Within PBE0-D3(BJ) on r2SCAN+rVV10 geometries, one Cl2 molecule in amorphous SiO2 (OH/Si = 1/6, modeled as Si36O75H6) (diffusion bottleneck in a single cell, its center 2.2 Å from the closest atom of the guest-free glass, closest contact d(Cl–H) = 2.75 Å) (remark: not checked against measurements; the glass is a bond-switching model) is found to have an activation energy for permeation, from the gas phase to the top of the easiest path through the glass of 0.69 eV and an E_TS − E_min for diffusion (TS: highest point of the easiest path through the glass, min: lowest-energy site) of 1.23 eV.
Within harmonic transition-state theory on rev-vdW-DF2, the reaction IrCp(CO)* → Ir(Cp)* + CO* on Ir(100) (remark: this method missed its lab check on barriers; an adsorbate's ring lies on the surface, and has nearly left its metal; an earlier saddle may be higher) is found to have a decadic logarithm of the forward rate coefficient in s⁻¹ at 200 °C of 8.3, a decadic logarithm of the forward rate coefficient in s⁻¹ at 300 °C of 8.9 and a decadic logarithm of the forward rate coefficient in s⁻¹ at 400 °C of 9.3.
Within HSE06 hybrid DFT, C on O's site next to Mg on Hf's site in HfO2 (Pca21) (charge +1, spin 1/2, on the O site with 3 Hf at a mean 2.10 Å, about C1 symmetry, nucleus: Mg with 6 O at 1.96 to 2.34 Å and 1 C at 2.22 Å, part of the defect, 2.22 Å from the atom with the most spin) (remark: the electron may be partly the host's own; the isotropic part lacks core polarization) is found to have an A_iso(²⁵Mg) of 0.36 MHz and a ²⁵Mg axial hyperfine parameter b (A∥ = a + 2b) of -0.75 MHz.
Within r2SCAN on HSE06 geometries, the boron–gallium complex (B_Mg–Ga_Mg) in MgO (spin-1/2 center with charge +1, near-Cs symmetry) (remark: this charge is never the stable one) is found to have a net unpaired spin on all boron atoms combined of 0.65 electrons, a net unpaired spin on all gallium atoms combined of 0.00 electrons, a net unpaired spin on all magnesium atoms combined of 0.06 electrons and a net unpaired spin on all oxygen atoms combined of 0.29 electrons.
The etch step (*N)2(*NH)SiF + HF(g) → (*N)2SiF2···*NH2 (HF adding across the Si-N back bond (to *NH); biaxially strained by +2%) on β-Si3N4(0001) (NH2: 6.0 nm⁻², NH: 6.0 nm⁻²) (1.56 nm² surface cell) was studied in HSE06-D3(BJ)//r2SCAN+rVV10 (remark: r2SCAN+rVV10 missed its lab check on barriers; a higher saddle may lie on the way), where its E(TS) − E(adsorbed reactants) equals 1.39 eV.
Zirconium interstitial migration in bixbyite Sc2O3 (path: the lowest for long-range travel, charge +4) was studied in HSE06 hybrid DFT (remark: not checked against measurements), where its migration energy barrier equals 2.71 eV, its migration volume (positive if pressure raises the barrier) equals 8.5 Å³, its dE_m/dε for in-plane biaxial strain, (001) plane (ε > 0 in tension, min. over orientations) equals -200 meV/%, its rate of change of the diffusion barrier with equibiaxial tensile strain in the (001) plane, highest value over orientations equals -56 meV/%, its minimum strain derivative of the migration barrier over orientations, uniaxial stress along [110] (tensile strain positive) equals -85 meV/% and its (∂E_m/∂ε)_max over orientations, uniaxial stress along [110], tension positive equals 8 meV/%.
Within r2SCAN meta-GGA, the boron–vacancy complex (B_Al–V_Al) in AlN (charge -3, C1 symmetry, local vibrational mode: the only one, mainly a stretch of N-B) (remark: the structure may be metastable in r2SCAN) is found to have a harmonic frequency ω of 982 cm^-1, an ω_harm (defect B: ¹¹B → ¹⁰B) of 1002 cm^-1 and a harmonic frequency ω with nitrogen-15 substituted for one nitrogen-14 atom at a distance of 1.50 Å from the defect's boron of 969 cm^-1.
The iron–sulfur complex (Fe_Ga–S_N) in GaN (charge 0, spin 2, about Cs symmetry, nucleus: Ga with 4 N at 1.92 to 1.97 Å, 2.88 Å from the atom with the most spin, mean of 2 alike) was studied in DD-PBE0 on HSE06 geometries (remark: the isotropic part lacks core polarization), where its ⁶⁹Ga isotropic hyperfine coupling equals 4.55 MHz and its b(⁶⁹Ga) (axial hf term, A∥ = a + 2b) equals 0.69 MHz.
Within RPBE//rev-vdW-DF2, Ru(tmm)(CO)3 adsorbed on Ru(10-15) precovered with 11.8 H per nm² (1.69 nm² cell, tmm: trimethylenemethane) (remark: the same calculation in rev-vdW-DF2 missed its lab check on clean surfaces; a ligand is bound by another atom than usual) is found to have an adsorption energy, with more negative values meaning stronger binding of -0.37 eV.
Within DFT (PBEsol), layered hexagonal (held flat) AlN with Zn on 16.7% of the cation sites and Si on 16.7% of the cation sites (clamped to the wurtzite phase's (0001) plane at +2% biaxial strain, one quasi-random Al32Zn8Si8N48 cell) (remark: not checked against measurements) is found to have a film energy relative to the wurtzite-type film of 343.3 meV per formula unit.
Within rev-vdW-DF2 with HSE06 band edges, argon at an interstitial site (Ar_i) in Al3InAs4 (P-43m) (ordered alloy, chemical potentials referenced to the elemental phases) (remark: a lower state may be missing; not checked against measurements) is found to have a formation energy with the Fermi level at midgap of 3.93 eV and a lowest-formation-energy charge state at midgap of 0.00 e.
gaseous B(CF3)2 (name: bis(trifluoromethyl)boron) was studied in G0W0@ωB97X-D3(BJ)//ωB97X-D3(BJ) (remark: not checked against measurements), where its negative of the energy of occupied level 7 relative to vacuum, counted from the highest, degenerate levels grouped equals 16.5 eV, its negative of the energy of occupied level 8 relative to vacuum, counted from the highest, degenerate levels grouped equals 17.4 eV, its negative of the energy of occupied level 9 relative to vacuum, counted from the highest, degenerate levels grouped equals 20.2 eV, its negative of the energy of occupied level 10 relative to vacuum, counted from the highest, degenerate levels grouped equals 20.7 eV, its negative of the energy of occupied level 11 relative to vacuum, counted from the highest, degenerate levels grouped equals 21.6 eV and its negative of the energy of occupied level 12 relative to vacuum, counted from the highest, degenerate levels grouped equals 24.2 eV.
Hf0.25Zr0.75O2:Mg (Pca2₁, 6.25% cation-site substitution, 3.12% of O sites vacant for charge balance) (zero stress, one Zr23Hf7Mg2O62 special quasirandom structure (SQS)) was studied in HSE06 hybrid DFT, where its direction-averaged clamped-strain static permittivity equals 23.7, its static k value along the long a-axis at fixed strain equals 20.0, its ε_22(0), electronic plus ionic, at fixed strain equals 24.5 and its static dielectric constant parallel to the polarization axis c at constant strain equals 26.8.
Within rev-vdW-DF2, an ordered monolayer of the amine C4H11N (R-NH2 → RNH2*, R = butyl) on uncoated beta-Mo2N(001) (Γ = 5.54 molecules nm⁻², 1/cell) (remark: this kind of calculation missed its lab check; r2SCAN+rVV10's magnetism here may be an artefact) is found to have a monolayer thickness (top atom of the uncoated surface to top atom of the molecules, excluding H) of 6.7 Å.
An O atom (bonded to 4 In; 2.68 Å from the defect) at an O vacancy with one H 3.1 Å away (charge -1; as H on metal; the missing O was bonded to 4 In; the metals nearest to the vacant site are In at 1.7 Å, In at 1.9 Å, In at 2.2 Å, In at 3.1 Å and In at 3.7 Å) in In-Ga-Zn oxide (amorphous, 10:1:1 metal atomic ratio) was studied in LAK on r2SCAN geometries (remark: such values missed their lab check; a learned potential made the glass; it may ionize in a larger cell; metals trap two of the electrons, and in HSE06 such forms are almost never as stable as charge +1), where its oxygen-17 quadrupolar coupling C_Q equals 1.36 MHz.
atomic I adsorbed on Al/Cu-terminated θ-CuAl2(101) was studied in optB88-vdW//rev-vdW-DF2 (remark: the same calculation in rev-vdW-DF2 missed its lab check), where its adsorption energy, with more negative values meaning stronger binding equals -2.86 eV and its formation energy relative to HI(g) and H2(g) equals -1.78 eV.
Within DD-RSH-CAM, Mn on Ti's site in tetragonal PbTiO3 (P4mm) (remark: this charge state isn't settled) is found to have a nearest-neighbour Mn–O distance, charge state -2 of 2.02 Å, an off-centre displacement of the Mn atom at charge -2 of 0.16 Å, a nearest-neighbour Mn–O distance, charge state -3 of 2.03 Å and an off-centre displacement of the Mn atom at charge -3 of 0.18 Å.
Within LC-ωPBE-D3(BJ)/SMD//B3LYP-D4 with no outer waters and a literature proton hydration energy, the ionization of [Fe(C6H6O7)(H2O)3] in water to its conjugate base [Fe(C6H5O7)(H2O)3]⁻ and H⁺ (ligand, in any protonation state: citrate) (remark: the same calculation in ωB97M-V/SMD missed its lab check; the method's mean absolute error on like measurements is 4.1 log units) is found to have a pKa (25 °C) of 5.4.
A free-standing 3.16 nm thick (010) film of HfSi2 (Cmcm) (21 atomic layers, both faces Si-terminated and cut 2.10 Å above the next Hf layer) was studied in r2SCAN meta-GGA, where its relaxed interlayer spacing d_1,2 (layers numbered from the top) equals 2.205 Å, its relaxed interlayer spacing d_2,3 (layers numbered from the top) equals 0.606 Å and its relaxed interlayer spacing d_3,4 (layers numbered from the top) equals 1.604 Å.
The magnesium–tungsten complex (Mg_Zn–W_In) in ZnGaInO4 (P2/m) (Ga and Zn ordered in rows, charge +1, spin 1, on the In site with 6 O at a mean 2.19 Å, about C1 symmetry, nucleus: Zn with 4 O at 1.96 to 2.04 Å, 3.55 Å from the atom with the most spin) was studied in r2SCAN on HSE06 geometries (remark: sensitive to the k-mesh; the isotropic part lacks core polarization), where its isotropic part of the zinc-67 hyperfine coupling equals 3.28 MHz and its ⁶⁷Zn dipolar hyperfine coupling T (A∥ = a_iso + 2T) equals 0.17 MHz.
Within ωB97X-D3(BJ), the transition state of the gas-phase protolysis Ir(hfac)(CO)2 + HI → IrI(CO)2 + Hhfac (singlet path, step 2 of 2; Hhfac: hexafluoroacetylacetone (enol), hfac: hexafluoroacetylacetonate) is found to have an unsigned imaginary frequency ν_i of 47 cm^-1, a length of the extra iridium-hydrogen bond connecting the two reaction partners of 1.53 Å, a Mayer bond order for the additional inter-reactant Ir-H bond of 0.89, a length of the extra carbon-iodine bond connecting the two reaction partners of 4.51 Å, a Mayer bond order for the additional inter-reactant C-I bond of 0.13 and a sum of Hirshfeld charges on the atoms of the first reactant of 0.10 e.
Within PBE0-D3(BJ) on r2SCAN+rVV10 geometries, the reaction Si-O + H2 → Si-H + H-O of one molecule with one Si-O bond in amorphous SiO2 of low density (at one 1.63 Å bond picked for a low transition state, with the attacked Si bonded to 4 O, and the leaving O to 2 Si at an angle of 125° to the bond) (remark: not checked against measurements; the glass is a bond-switching model) is found to have a pre-reactive complex energy relative to the separated reactants (free molecule and empty glass) of -0.12 eV.
Within DD-PBE0 on HSE06 geometries, a vacancy of O next to interstitial H in ZrSiO4 (I41/amd) (charge 0, spin 1/2, about Cs symmetry, nucleus: O with 1 Si at 1.62 Å and 2 Zr at 2.12 to 2.25 Å, 4.42 Å from the atom with the most spin, mean of 2 alike) (remark: this charge is never the stable one; the sign means little, as η is near 1) is found to have a C_Q(¹⁷O) of 2.49 MHz.
arsenic ad-atom on a single freestanding sheet of 2H-phase WSe2 was studied in dielectric-dependent range-separated hybrid r2SCAN (remark: the same atoms are lower as another defect; such values missed their lab check), where its (+/0) thermodynamic transition level above the valence band edge equals 0.46 eV, its (+/0) thermodynamic transition level below the conduction band edge equals 2.11 eV, its ε(+1/0) vs. vacuum equals -5.30 eV, its (0/-) thermodynamic transition level above the valence band edge equals 2.17 eV, its (0/-) thermodynamic transition level below the conduction band edge equals 0.40 eV and its ε(0/-1) vs. vacuum equals -3.59 eV.